Relaxed structures from a DFT study of Al substituting for Si at the (114)[1-10] symmetric tilt grain boundary in C11b MoSi2

They can include metastable forms and reference structures, such as a clean host or a free molecule. Learned potentials proposed many of the starting structures, and made any amorphous part.

A periodic cell (AlMo48Si95), relaxed in r2SCAN with the first 24 atoms held:
144
Lattice="6.792 -5.9819 0 6.792 5.9819 0 0 0 24.0344" pbc="T T T"
Si 7.597 -3.349 0.242
Si 5.333 2.633 0.242
Si 9.861 2.633 0.242
Mo 2.32 -0.952 0.492
Mo 6.848 -0.952 0.492
Mo 11.376 -0.952 0.492
Si 2.655 1.518 0.981
Si 7.183 1.518 0.981
Si 11.711 1.518 0.981
Si 4.716 -1.73 1.651
Si 9.244 -1.73 1.651
Si 6.98 4.252 1.651
Si 2.054 0.121 22.04
Si 6.582 0.121 22.04
Si 11.11 0.121 22.04
Si 6.552 -2.538 22.349
Si 4.288 3.444 22.349
Si 8.816 3.444 22.349
Mo 6.556 -5.119 22.925
Mo 4.292 0.863 22.925
Mo 8.82 0.863 22.925
Si 4.53 -1.563 23.307
Si 9.058 -1.563 23.307
Si 6.794 4.419 23.307
Mo 7.043 -5.204 2.06
Mo 4.779 0.778 2.061
Mo 9.306 0.778 2.061
Si 6.969 -2.638 2.558
Si 4.705 3.344 2.558
Si 9.233 3.344 2.558
Si 2.486 -0.053 3.007
Si 7.014 -0.053 3.007
Si 11.542 -0.053 3.007
Mo 4.738 -3.48 3.511
Mo 9.266 -3.48 3.51
Mo 7.002 2.502 3.511
Si 7.007 5.075 4.05
Si 4.744 -0.907 4.05
Si 9.271 -0.907 4.051
Si 7.002 -4.337 4.488
Si 4.738 1.644 4.488
Si 9.266 1.644 4.489
Mo 2.484 -1.777 4.989
Mo 7.012 -1.777 4.991
Mo 11.54 -1.777 4.99
Si 2.48 0.779 5.501
Si 7.008 0.779 5.505
Si 11.536 0.78 5.504
Si 4.745 -2.631 5.973
Si 9.273 -2.63 5.972
Si 7.01 3.351 5.972
Mo 0.22 -0.064 6.466
Mo 4.748 -0.065 6.468
Mo 9.275 -0.063 6.468
Si 7.011 -3.476 7.002
Si 4.748 2.506 6.999
Si 9.275 2.506 7.002
Si 2.483 -0.908 7.468
Si 7.01 -0.908 7.472
Si 11.539 -0.906 7.469
Mo 2.481 1.633 7.954
Mo 7.009 1.633 7.962
Mo 11.538 1.635 7.961
Si 4.745 -1.757 8.472
Si 9.274 -1.754 8.47
Si 7.01 4.224 8.466
Si 7.016 -5.208 8.906
Si 4.752 0.774 8.906
Si 9.28 0.775 8.91
Mo 7.001 -2.644 9.413
Mo 4.736 3.34 9.402
Mo 9.264 3.338 9.406
Si 2.487 -0.13 10.012
Si 7.013 -0.126 10.023
Si 11.541 -0.13 10.021
Si 4.775 -3.454 10.332
Si 9.313 -3.466 10.316
Si 7.036 2.53 10.335
Mo 4.777 -0.872 10.904
Mo 9.307 -0.872 10.901
Mo 7.04 5.101 10.892
Si 6.784 -4.445 11.29
Si 4.533 1.556 11.283
Si 9.053 1.555 11.291
Si 8.226 -2.654 12.214
Si 3.726 -2.638 12.257
Si 5.978 3.359 12.258
Mo 2.232 0.921 12.46
Mo 11.259 0.944 12.507
Mo 6.731 0.955 12.505
Si 1.868 -1.526 13
Si 6.418 -1.516 13.026
Si 10.903 -1.538 13.025
Si 6.592 -4.25 13.669
Si 4.349 1.721 13.661
Si 8.862 1.735 13.67
Mo 4.278 -0.787 14.068
Mo 8.799 -0.743 14.06
Mo 6.541 5.203 14.069
Al 8.888 -3.372 14.558
Si 4.344 -3.349 14.579
Si 6.617 2.637 14.576
Si 2.045 0.04 15.021
Si 6.565 0.054 15.037
Si 11.103 0.052 15.033
Mo 6.553 -2.491 15.541
Mo 4.357 3.49 15.549
Mo 8.848 3.478 15.531
Si 6.597 -5.064 16.064
Si 4.298 0.918 16.064
Si 8.844 0.898 16.07
Si 8.849 -1.662 16.484
Si 4.324 -1.645 16.51
Si 6.58 4.34 16.507
Mo 6.578 1.772 17.013
Mo 11.102 1.773 17.014
Mo 2.048 1.761 17.05
Si 2.052 -0.786 17.525
Si 6.582 -0.784 17.523
Si 11.108 -0.784 17.523
Si 6.579 -3.354 17.997
Si 4.316 2.629 17.997
Si 8.844 2.625 17.992
Mo 4.317 0.057 18.492
Mo 8.843 0.054 18.487
Mo 13.369 0.058 18.492
Si 4.315 -2.512 19.021
Si 8.843 -2.512 19.021
Si 6.579 3.47 19.021
Si 2.052 0.904 19.488
Si 6.58 0.9 19.489
Si 11.108 0.9 19.489
Mo 2.055 -1.643 19.985
Mo 6.583 -1.64 19.987
Mo 11.112 -1.64 19.988
Si 6.583 -4.234 20.49
Si 4.318 1.748 20.489
Si 8.847 1.747 20.488
Si 4.313 -0.782 20.928
Si 8.842 -0.783 20.928
Si 6.578 5.2 20.927
Mo 4.328 -3.349 21.431
Mo 8.856 -3.349 21.435
Mo 6.593 2.633 21.431

A periodic cell (AlMo48Si95), relaxed in r2SCAN with the first 24 atoms held:
144
Lattice="6.792 -5.9819 0 6.792 5.9819 0 0 0 24.0344" pbc="T T T"
Si 7.597 -3.349 0.242
Si 5.333 2.633 0.242
Si 9.861 2.633 0.242
Mo 2.32 -0.952 0.492
Mo 6.848 -0.952 0.492
Mo 11.376 -0.952 0.492
Si 2.655 1.518 0.981
Si 7.183 1.518 0.981
Si 11.711 1.518 0.981
Si 4.716 -1.73 1.651
Si 9.244 -1.73 1.651
Si 6.98 4.252 1.651
Si 2.054 0.121 22.04
Si 6.582 0.121 22.04
Si 11.11 0.121 22.04
Si 6.552 -2.538 22.349
Si 4.288 3.444 22.349
Si 8.816 3.444 22.349
Mo 6.556 -5.119 22.925
Mo 4.292 0.863 22.925
Mo 8.82 0.863 22.925
Si 4.53 -1.563 23.307
Si 9.058 -1.563 23.307
Si 6.794 4.419 23.307
Mo 7.042 -5.205 2.059
Mo 4.778 0.777 2.06
Mo 9.306 0.777 2.06
Si 6.968 -2.639 2.557
Si 4.704 3.343 2.557
Si 9.232 3.343 2.557
Si 2.486 -0.054 3.006
Si 7.013 -0.054 3.007
Si 11.541 -0.054 3.007
Mo 4.737 -3.481 3.509
Mo 9.265 -3.481 3.509
Mo 7.001 2.501 3.509
Si 4.742 -0.908 4.049
Si 9.27 -0.908 4.05
Si 7.006 5.074 4.049
Si 7.001 -4.339 4.487
Si 4.737 1.643 4.488
Si 9.265 1.643 4.488
Mo 2.483 -1.779 4.988
Mo 7.011 -1.779 4.988
Mo 11.539 -1.778 4.989
Si 2.478 0.777 5.501
Si 7.006 0.777 5.503
Si 11.534 0.778 5.503
Si 4.744 -2.633 5.972
Si 9.272 -2.632 5.972
Si 7.007 3.349 5.972
Mo 0.217 -0.067 6.464
Mo 4.746 -0.066 6.466
Mo 9.273 -0.066 6.466
Si 7.008 -3.479 6.996
Si 4.746 2.505 7.001
Si 9.273 2.503 6.999
Si 2.481 -0.91 7.466
Si 7.008 -0.911 7.469
Si 11.536 -0.908 7.471
Mo 2.481 1.631 7.954
Mo 7.006 1.63 7.959
Mo 11.534 1.631 7.957
Si 4.742 -1.761 8.469
Si 9.27 -1.76 8.471
Si 7.007 4.224 8.467
Si 7.013 -5.211 8.905
Si 4.749 0.772 8.908
Si 9.279 0.769 8.908
Mo 6.996 -2.649 9.395
Mo 4.735 3.338 9.41
Mo 9.261 3.334 9.4
Si 2.487 -0.133 10.009
Si 7.009 -0.137 10.018
Si 11.538 -0.128 10.028
Si 4.774 -3.457 10.335
Si 9.301 -3.464 10.325
Si 7.044 2.522 10.324
Mo 4.773 -0.877 10.904
Mo 9.299 -0.883 10.908
Mo 7.045 5.098 10.892
Si 6.791 -4.444 11.273
Si 4.533 1.551 11.289
Si 9.052 1.551 11.286
Si 5.987 3.333 12.24
Si 8.242 -2.656 12.254
Si 3.74 -2.642 12.27
Mo 2.259 0.935 12.47
Mo 6.745 0.938 12.506
Mo 11.23 0.931 12.486
Si 1.882 -1.519 12.995
Si 6.403 -1.526 13.027
Si 10.928 -1.534 13.011
Al 6.626 -4.223 13.67
Si 4.346 1.73 13.67
Si 8.874 1.73 13.666
Mo 4.277 -0.771 14.081
Mo 8.818 -0.771 14.079
Mo 6.533 5.151 14.07
Si 4.367 -3.343 14.585
Si 8.883 -3.336 14.586
Si 6.621 2.638 14.572
Si 2.023 0.063 15.003
Si 6.578 0.055 15.036
Si 11.122 0.065 15.008
Mo 4.318 3.475 15.531
Mo 8.855 3.478 15.531
Mo 6.587 -2.474 15.573
Si 6.579 -5.072 16.074
Si 4.314 0.904 16.07
Si 8.852 0.906 16.069
Si 4.321 -1.642 16.513
Si 8.853 -1.639 16.511
Si 6.587 4.332 16.507
Mo 2.052 1.773 17.016
Mo 6.579 1.778 17.012
Mo 11.104 1.774 17.018
Si 2.055 -0.78 17.519
Si 6.583 -0.781 17.529
Si 11.11 -0.781 17.52
Si 6.581 -3.352 18.002
Si 4.318 2.627 17.994
Si 8.845 2.629 17.992
Mo 4.315 0.062 18.495
Mo 8.846 0.061 18.494
Mo 13.372 0.06 18.489
Si 4.316 -2.511 19.023
Si 8.845 -2.51 19.023
Si 6.581 3.471 19.021
Si 2.054 0.901 19.491
Si 6.581 0.902 19.49
Si 11.108 0.902 19.491
Mo 2.055 -1.64 19.984
Mo 6.584 -1.64 19.989
Mo 11.113 -1.64 19.984
Si 6.584 -4.234 20.491
Si 4.32 1.749 20.49
Si 8.848 1.749 20.49
Si 4.314 -0.782 20.93
Si 8.842 -0.782 20.929
Si 6.578 5.2 20.929
Mo 4.329 -3.348 21.432
Mo 8.857 -3.348 21.432
Mo 6.593 2.634 21.431

A periodic cell (AlMo48Si95), relaxed in r2SCAN with the first 24 atoms held:
144
Lattice="6.792 -5.9819 0 6.792 5.9819 0 0 0 24.0344" pbc="T T T"
Si 7.597 -3.349 0.242
Si 5.333 2.633 0.242
Si 9.861 2.633 0.242
Mo 2.32 -0.952 0.492
Mo 6.848 -0.952 0.492
Mo 11.376 -0.952 0.492
Si 2.655 1.518 0.981
Si 7.183 1.518 0.981
Si 11.711 1.518 0.981
Si 4.716 -1.73 1.651
Si 9.244 -1.73 1.651
Si 6.98 4.252 1.651
Si 2.054 0.121 22.04
Si 6.582 0.121 22.04
Si 11.11 0.121 22.04
Si 6.552 -2.538 22.349
Si 4.288 3.444 22.349
Si 8.816 3.444 22.349
Mo 6.556 -5.119 22.925
Mo 4.292 0.863 22.925
Mo 8.82 0.863 22.925
Si 4.53 -1.563 23.307
Si 9.058 -1.563 23.307
Si 6.794 4.419 23.307
Mo 7.043 -5.203 2.06
Mo 4.779 0.779 2.06
Mo 9.307 0.779 2.06
Si 6.969 -2.637 2.558
Si 4.705 3.345 2.558
Si 9.233 3.345 2.557
Si 2.486 -0.052 3.007
Si 7.014 -0.052 3.007
Si 11.542 -0.052 3.007
Mo 4.738 -3.479 3.51
Mo 9.266 -3.479 3.51
Mo 7.002 2.503 3.51
Si 7.007 5.076 4.05
Si 4.743 -0.905 4.05
Si 9.271 -0.906 4.05
Si 7.002 -4.336 4.488
Si 4.738 1.646 4.488
Si 9.266 1.646 4.488
Mo 2.484 -1.776 4.989
Mo 7.012 -1.775 4.99
Mo 11.54 -1.775 4.989
Si 2.479 0.781 5.502
Si 7.008 0.781 5.504
Si 11.536 0.781 5.504
Si 4.745 -2.629 5.973
Si 9.273 -2.628 5.973
Si 7.009 3.353 5.972
Mo 0.219 -0.062 6.466
Mo 4.747 -0.062 6.467
Mo 9.275 -0.062 6.467
Si 7.01 -3.473 7.001
Si 4.747 2.508 7
Si 9.275 2.508 7
Si 2.483 -0.905 7.468
Si 7.01 -0.905 7.471
Si 11.538 -0.905 7.47
Mo 2.48 1.636 7.955
Mo 7.009 1.636 7.959
Mo 11.537 1.636 7.96
Si 4.745 -1.753 8.47
Si 9.274 -1.754 8.471
Si 7.009 4.229 8.467
Si 7.015 -5.205 8.908
Si 4.75 0.78 8.91
Si 9.281 0.775 8.908
Mo 6.999 -2.639 9.406
Mo 4.736 3.342 9.406
Mo 9.264 3.34 9.404
Si 2.482 -0.127 10.009
Si 7.012 -0.127 10.021
Si 11.545 -0.126 10.02
Si 4.777 -3.452 10.332
Si 9.305 -3.457 10.325
Si 7.044 2.529 10.326
Mo 4.772 -0.868 10.9
Mo 9.31 -0.873 10.904
Mo 7.04 5.105 10.892
Si 6.793 -4.429 11.292
Si 4.531 1.563 11.297
Si 9.056 1.553 11.289
Si 3.711 -2.636 12.25
Si 5.993 3.331 12.248
Si 8.26 -2.641 12.254
Mo 2.228 0.95 12.454
Mo 6.743 0.936 12.501
Mo 11.272 0.947 12.5
Si 1.875 -1.507 13.027
Si 6.407 -1.53 12.997
Si 10.94 -1.525 13.009
Si 6.626 -4.279 13.679
Si 4.315 1.707 13.682
Si 8.868 1.717 13.666
Mo 4.32 -0.799 14.048
Mo 6.494 5.17 14.046
Mo 8.809 -0.788 14.076
Si 4.362 -3.355 14.567
Si 8.879 -3.344 14.583
Si 6.611 2.621 14.57
Si 6.576 0.042 15.029
Si 11.095 0.047 15.03
Al 2.04 0.069 15.036
Mo 6.587 -2.512 15.534
Mo 8.849 3.43 15.531
Mo 4.323 3.474 15.53
Si 6.581 -5.084 16.076
Si 4.312 0.901 16.074
Si 8.844 0.902 16.067
Si 4.308 -1.645 16.491
Si 8.851 -1.648 16.512
Si 6.601 4.338 16.491
Mo 2.049 1.791 17.039
Mo 6.573 1.768 17.011
Mo 11.108 1.768 17.011
Si 2.053 -0.78 17.522
Si 6.579 -0.789 17.522
Si 11.112 -0.789 17.523
Si 6.578 -3.355 17.994
Si 4.318 2.626 17.995
Si 8.844 2.622 17.994
Mo 4.319 0.055 18.495
Mo 8.843 0.058 18.492
Mo 13.367 0.054 18.496
Si 4.316 -2.513 19.018
Si 8.844 -2.513 19.026
Si 6.579 3.469 19.018
Si 2.052 0.9 19.492
Si 6.581 0.899 19.489
Si 11.108 0.899 19.489
Mo 2.056 -1.643 19.983
Mo 6.583 -1.642 19.986
Mo 11.112 -1.642 19.986
Si 6.583 -4.235 20.489
Si 4.319 1.747 20.489
Si 8.847 1.747 20.489
Si 4.314 -0.784 20.929
Si 8.841 -0.783 20.928
Si 6.577 5.198 20.929
Mo 4.328 -3.349 21.431
Mo 8.856 -3.349 21.436
Mo 6.593 2.633 21.431

A periodic cell (AlMo48Si95), relaxed in r2SCAN with the first 24 atoms held:
144
Lattice="6.792 -5.9819 0 6.792 5.9819 0 0 0 24.0344" pbc="T T T"
Si 7.597 -3.349 0.242
Si 5.333 2.633 0.242
Si 9.861 2.633 0.242
Mo 2.32 -0.952 0.492
Mo 6.848 -0.952 0.492
Mo 11.376 -0.952 0.492
Si 2.655 1.518 0.981
Si 7.183 1.518 0.981
Si 11.711 1.518 0.981
Si 4.716 -1.73 1.651
Si 9.244 -1.73 1.651
Si 6.98 4.252 1.651
Si 2.054 0.121 22.04
Si 6.582 0.121 22.04
Si 11.11 0.121 22.04
Si 6.552 -2.538 22.349
Si 4.288 3.444 22.349
Si 8.816 3.444 22.349
Mo 6.556 -5.119 22.925
Mo 4.292 0.863 22.925
Mo 8.82 0.863 22.925
Si 4.53 -1.563 23.307
Si 9.058 -1.563 23.307
Si 6.794 4.419 23.307
Mo 7.037 -5.202 2.059
Mo 4.773 0.78 2.058
Mo 9.301 0.78 2.059
Si 6.964 -2.634 2.558
Si 4.7 3.348 2.558
Si 9.228 3.347 2.557
Si 2.479 -0.049 3.007
Si 7.008 -0.048 3.008
Si 11.535 -0.049 3.008
Mo 4.73 -3.475 3.51
Mo 9.258 -3.474 3.51
Mo 6.994 2.508 3.51
Si 4.734 -0.901 4.049
Si 9.262 -0.9 4.051
Si 6.998 5.082 4.051
Si 6.992 -4.33 4.489
Si 4.728 1.651 4.488
Si 9.256 1.651 4.489
Mo 2.473 -1.769 4.987
Mo 7.001 -1.769 4.988
Mo 11.529 -1.768 4.988
Si 2.467 0.789 5.501
Si 6.995 0.789 5.504
Si 11.524 0.788 5.504
Si 4.732 -2.621 5.972
Si 9.26 -2.62 5.971
Si 6.996 3.361 5.973
Mo 0.205 -0.052 6.467
Mo 4.732 -0.053 6.462
Mo 9.261 -0.053 6.469
Si 6.993 -3.462 7
Si 4.731 2.52 6.999
Si 9.259 2.516 7.001
Si 2.466 -0.897 7.467
Si 6.994 -0.893 7.472
Si 11.524 -0.894 7.471
Mo 2.46 1.648 7.954
Mo 6.992 1.648 7.959
Mo 11.52 1.646 7.96
Si 4.724 -1.744 8.465
Si 9.254 -1.744 8.471
Si 6.993 4.242 8.473
Si 6.991 -5.189 8.913
Si 4.731 0.792 8.899
Si 9.26 0.784 8.915
Mo 6.981 -2.627 9.402
Mo 9.245 3.348 9.403
Mo 4.717 3.359 9.397
Si 2.455 -0.11 9.999
Si 6.979 -0.114 10.036
Si 11.518 -0.114 10.028
Si 4.767 -3.446 10.329
Si 9.284 -3.446 10.323
Si 7.023 2.548 10.331
Mo 9.275 -0.87 10.911
Mo 4.711 -0.842 10.872
Mo 7.024 5.135 10.91
Si 6.828 -4.367 11.312
Si 4.54 1.58 11.276
Si 9.041 1.564 11.295
Si 8.409 -2.685 12.343
Si 3.738 -2.63 12.255
Si 6.03 3.361 12.284
Mo 2.269 0.908 12.495
Mo 11.273 0.941 12.508
Mo 6.73 0.988 12.506
Al 6.374 -1.608 12.833
Si 1.881 -1.54 13.013
Si 10.962 -1.526 13.005
Si 6.634 -4.248 13.669
Si 4.387 1.711 13.664
Si 8.88 1.714 13.675
Mo 4.271 -0.789 14.085
Mo 8.856 -0.789 14.087
Mo 6.562 5.202 14.085
Si 8.911 -3.373 14.613
Si 4.384 -3.341 14.568
Si 6.634 2.621 14.584
Si 2.071 0.035 15.03
Si 6.587 0.01 14.987
Si 11.115 0.045 15.031
Mo 4.343 3.464 15.542
Mo 8.864 3.465 15.537
Mo 6.61 -2.53 15.556
Si 6.595 -5.088 16.074
Si 4.34 0.888 16.07
Si 8.856 0.89 16.068
Si 4.34 -1.66 16.511
Si 8.868 -1.655 16.513
Si 6.604 4.323 16.512
Mo 2.069 1.758 17.02
Mo 6.592 1.758 17.01
Mo 11.117 1.764 17.013
Si 2.068 -0.794 17.525
Si 6.595 -0.793 17.517
Si 11.124 -0.793 17.525
Si 6.594 -3.361 17.99
Si 4.331 2.616 17.995
Si 8.857 2.616 17.993
Mo 4.327 0.051 18.494
Mo 8.855 0.051 18.493
Mo 13.382 0.05 18.494
Si 4.326 -2.52 19.021
Si 8.853 -2.52 19.024
Si 6.59 3.461 19.021
Si 2.062 0.893 19.494
Si 6.59 0.893 19.49
Si 11.117 0.896 19.489
Mo 2.063 -1.647 19.985
Mo 6.591 -1.647 19.985
Mo 11.12 -1.646 19.985
Si 6.589 -4.238 20.49
Si 4.326 1.744 20.49
Si 8.853 1.744 20.49
Si 4.319 -0.787 20.929
Si 8.846 -0.786 20.929
Si 6.582 5.196 20.929
Mo 4.333 -3.352 21.43
Mo 8.861 -3.352 21.431
Mo 6.597 2.63 21.43

A periodic cell (AlMo48Si95), relaxed in r2SCAN with the first 24 atoms held:
144
Lattice="6.792 -5.9819 0 6.792 5.9819 0 0 0 24.0344" pbc="T T T"
Si 7.597 -3.349 0.242
Si 5.333 2.633 0.242
Si 9.861 2.633 0.242
Mo 2.32 -0.952 0.492
Mo 6.848 -0.952 0.492
Mo 11.376 -0.952 0.492
Si 2.655 1.518 0.981
Si 7.183 1.518 0.981
Si 11.711 1.518 0.981
Si 4.716 -1.73 1.651
Si 9.244 -1.73 1.651
Si 6.98 4.252 1.651
Si 2.054 0.121 22.04
Si 6.582 0.121 22.04
Si 11.11 0.121 22.04
Si 6.552 -2.538 22.349
Si 4.288 3.444 22.349
Si 8.816 3.444 22.349
Mo 6.556 -5.119 22.925
Mo 4.292 0.863 22.925
Mo 8.82 0.863 22.925
Si 4.53 -1.563 23.307
Si 9.058 -1.563 23.307
Si 6.794 4.419 23.307
Mo 7.045 -5.202 2.053
Mo 4.782 0.78 2.058
Mo 9.309 0.78 2.058
Si 6.971 -2.636 2.559
Si 4.707 3.347 2.56
Si 9.235 3.347 2.56
Si 7.016 -0.051 3.011
Si 2.489 -0.05 3.009
Si 11.544 -0.05 3.009
Mo 4.74 -3.476 3.504
Mo 9.269 -3.476 3.504
Mo 7.004 2.503 3.507
Si 7.011 5.08 4.049
Si 4.746 -0.904 4.052
Si 9.275 -0.904 4.052
Si 7.005 -4.334 4.489
Si 4.742 1.649 4.491
Si 9.269 1.649 4.491
Mo 2.489 -1.773 4.988
Mo 7.015 -1.777 4.993
Mo 11.543 -1.773 4.987
Si 2.485 0.786 5.501
Si 7.011 0.783 5.508
Si 11.539 0.786 5.502
Si 4.749 -2.625 5.975
Si 9.278 -2.625 5.973
Si 7.013 3.354 5.975
Mo 0.223 -0.071 6.432
Mo 4.754 -0.06 6.467
Mo 9.277 -0.059 6.467
Si 7.017 -3.483 7.022
Si 4.747 2.518 7.004
Si 9.285 2.517 7.005
Si 2.469 -0.887 7.484
Si 7.015 -0.906 7.472
Si 11.562 -0.886 7.484
Mo 2.521 1.656 7.939
Mo 11.508 1.657 7.943
Mo 7.014 1.643 7.966
Si 4.745 -1.747 8.469
Si 9.284 -1.747 8.468
Si 7.014 4.22 8.483
Al 7.027 -5.225 8.92
Si 4.759 0.779 8.91
Si 9.284 0.777 8.909
Mo 7.006 -2.6 9.431
Mo 4.735 3.341 9.423
Mo 9.271 3.34 9.428
Si 2.486 -0.136 10.037
Si 7.017 -0.125 10.019
Si 11.556 -0.128 10.037
Si 4.799 -3.462 10.315
Si 9.289 -3.468 10.31
Si 7.041 2.528 10.338
Mo 4.783 -0.869 10.909
Mo 9.315 -0.872 10.909
Mo 7.05 5.081 10.952
Si 6.784 -4.444 11.301
Si 9.054 1.544 11.287
Si 4.52 1.554 11.287
Si 3.712 -2.643 12.221
Si 8.238 -2.642 12.23
Si 5.976 3.327 12.262
Mo 2.203 0.947 12.527
Mo 6.738 0.94 12.515
Mo 11.257 0.949 12.522
Si 1.877 -1.528 13.021
Si 6.395 -1.528 13.007
Si 10.923 -1.522 13
Si 6.599 -4.261 13.675
Si 4.334 1.725 13.668
Si 8.869 1.726 13.665
Mo 4.271 -0.787 14.08
Mo 8.801 -0.786 14.079
Mo 6.54 5.195 14.09
Si 4.347 -3.35 14.571
Si 8.874 -3.35 14.573
Si 6.614 2.627 14.58
Si 2.04 0.048 15.033
Si 6.568 0.045 15.028
Si 11.097 0.045 15.03
Mo 6.581 -2.509 15.532
Mo 4.317 3.47 15.533
Mo 8.846 3.471 15.532
Si 6.577 -5.083 16.072
Si 4.313 0.898 16.07
Si 8.842 0.899 16.069
Si 4.319 -1.653 16.508
Si 8.846 -1.653 16.508
Si 6.582 4.329 16.512
Mo 2.046 1.768 17.013
Mo 6.574 1.768 17.012
Mo 11.101 1.769 17.013
Si 2.051 -0.789 17.525
Si 6.578 -0.789 17.524
Si 11.106 -0.789 17.525
Si 6.578 -3.361 17.994
Si 4.314 2.622 17.994
Si 8.842 2.62 17.995
Mo 4.313 0.055 18.49
Mo 8.84 0.055 18.49
Mo 13.369 0.054 18.491
Si 4.314 -2.516 19.022
Si 8.842 -2.516 19.022
Si 6.578 3.466 19.023
Si 2.051 0.898 19.491
Si 6.578 0.897 19.491
Si 11.107 0.898 19.49
Mo 2.054 -1.644 19.983
Mo 6.582 -1.644 19.982
Mo 11.11 -1.644 19.982
Si 6.582 -4.236 20.491
Si 4.318 1.746 20.491
Si 8.846 1.746 20.491
Si 4.312 -0.785 20.929
Si 8.84 -0.785 20.929
Si 6.576 5.197 20.929
Mo 4.328 -3.35 21.429
Mo 8.856 -3.35 21.429
Mo 6.592 2.632 21.429

A periodic cell (AlMo48Si95), relaxed in r2SCAN with the first 24 atoms held:
144
Lattice="6.792 -5.9819 0 6.792 5.9819 0 0 0 24.0344" pbc="T T T"
Si 7.597 -3.349 0.242
Si 5.333 2.633 0.242
Si 9.861 2.633 0.242
Mo 2.32 -0.952 0.492
Mo 6.848 -0.952 0.492
Mo 11.376 -0.952 0.492
Si 2.655 1.518 0.981
Si 7.183 1.518 0.981
Si 11.711 1.518 0.981
Si 4.716 -1.73 1.651
Si 9.244 -1.73 1.651
Si 6.98 4.252 1.651
Si 2.054 0.121 22.04
Si 6.582 0.121 22.04
Si 11.11 0.121 22.04
Si 6.552 -2.538 22.349
Si 4.288 3.444 22.349
Si 8.816 3.444 22.349
Mo 6.556 -5.119 22.925
Mo 4.292 0.863 22.925
Mo 8.82 0.863 22.925
Si 4.53 -1.563 23.307
Si 9.058 -1.563 23.307
Si 6.794 4.419 23.307
Mo 7.044 -5.203 2.059
Mo 4.78 0.779 2.06
Mo 9.308 0.779 2.059
Si 6.97 -2.637 2.557
Si 4.706 3.345 2.557
Si 9.234 3.345 2.557
Si 2.488 -0.052 3.007
Si 7.016 -0.052 3.007
Si 11.544 -0.052 3.007
Mo 4.74 -3.478 3.509
Mo 9.268 -3.478 3.509
Mo 7.003 2.503 3.509
Si 9.273 -0.905 4.049
Si 7.01 5.077 4.049
Si 4.746 -0.905 4.05
Si 7.004 -4.336 4.488
Si 4.74 1.646 4.488
Si 9.268 1.646 4.488
Mo 2.487 -1.775 4.989
Mo 7.014 -1.775 4.989
Mo 11.543 -1.775 4.989
Si 2.483 0.781 5.502
Si 7.011 0.781 5.503
Si 11.538 0.782 5.504
Si 4.748 -2.628 5.972
Si 9.277 -2.628 5.973
Si 7.012 3.353 5.972
Mo 0.223 -0.062 6.465
Mo 4.751 -0.061 6.467
Mo 9.278 -0.061 6.463
Si 7.014 -3.473 7
Si 4.751 2.509 7
Si 9.279 2.509 7
Si 2.487 -0.905 7.469
Si 7.014 -0.906 7.472
Si 11.542 -0.904 7.468
Mo 2.486 1.636 7.959
Mo 7.012 1.637 7.96
Mo 11.542 1.638 7.958
Si 4.751 -1.753 8.472
Si 9.275 -1.748 8.469
Si 7.013 4.227 8.465
Si 7.021 -5.209 8.906
Si 4.758 0.778 8.909
Si 9.287 0.779 8.906
Mo 7.001 -2.648 9.403
Mo 4.742 3.344 9.403
Mo 9.266 3.344 9.405
Si 2.491 -0.125 10.022
Si 7.026 -0.136 10.017
Si 11.545 -0.119 10.019
Si 4.778 -3.454 10.33
Si 9.306 -3.451 10.32
Si 7.037 2.53 10.331
Mo 4.781 -0.868 10.908
Mo 9.326 -0.848 10.88
Mo 7.048 5.101 10.896
Si 6.785 -4.447 11.29
Si 4.527 1.56 11.289
Si 9.051 1.563 11.285
Si 3.726 -2.633 12.252
Al 8.244 -2.648 12.284
Si 5.984 3.355 12.259
Mo 2.237 0.883 12.508
Mo 11.234 0.946 12.523
Mo 6.742 0.961 12.506
Si 1.866 -1.538 13.012
Si 6.359 -1.485 13.018
Si 10.891 -1.534 12.989
Si 6.596 -4.236 13.642
Si 4.336 1.731 13.667
Si 8.869 1.733 13.67
Mo 4.269 -0.779 14.093
Mo 8.809 -0.76 14.095
Mo 6.537 5.203 14.078
Si 4.35 -3.35 14.58
Si 8.888 -3.362 14.599
Si 6.612 2.637 14.575
Si 2.029 0.047 15.029
Si 11.099 0.05 15.027
Si 6.567 0.052 15.036
Mo 6.581 -2.506 15.539
Mo 4.322 3.475 15.536
Mo 8.845 3.478 15.535
Si 6.574 -5.075 16.064
Si 4.313 0.901 16.074
Si 8.845 0.906 16.073
Si 4.319 -1.651 16.517
Si 8.845 -1.642 16.506
Si 6.583 4.336 16.507
Mo 2.046 1.771 17.013
Mo 6.575 1.773 17.012
Mo 11.102 1.772 17.015
Si 2.05 -0.784 17.526
Si 6.581 -0.786 17.525
Si 11.107 -0.784 17.524
Si 6.578 -3.354 17.992
Si 4.315 2.626 17.994
Si 8.843 2.624 17.996
Mo 4.312 0.058 18.493
Mo 8.842 0.058 18.493
Mo 13.37 0.059 18.49
Si 4.314 -2.514 19.024
Si 8.842 -2.513 19.023
Si 6.578 3.47 19.022
Si 2.05 0.899 19.493
Si 6.579 0.9 19.491
Si 11.107 0.9 19.491
Mo 2.054 -1.642 19.984
Mo 6.582 -1.642 19.984
Mo 11.11 -1.642 19.984
Si 6.582 -4.234 20.49
Si 4.318 1.748 20.491
Si 8.846 1.747 20.491
Si 4.313 -0.783 20.93
Si 8.841 -0.783 20.929
Si 6.577 5.199 20.929
Mo 4.328 -3.349 21.431
Mo 8.856 -3.349 21.43
Mo 6.592 2.633 21.43
